Computed values

Σ5 (210)[001] symmetric tilt coincidence-site-lattice boundary in CsCl-type NiAl with Cl occupying the Al site, on an Al site at a distance of 2.1 Å from the grain boundary plane, 1 solute atom per 0.73 nm² of boundary; r²SCAN (remark: not checked against measurements); segregation energy from a substitutional site in bulk NiAl (negative if bound) -0.79 eV